First-principles data

Task: estimate the PET-OMAD-S (machine-learned potential) result for Ti4C2SiSn (space group P-6m2).
Answer: formation energy per atom -0.85 eV/atom